Computed values

When Ti2Ni2Zn3 in R-3m is calculated with r²SCAN, the colour CIELAB (L*) is 77, the colour CIELAB (a*) is 6, the colour CIELAB (b*) is 7 and the colour CIELAB (C*) is 9.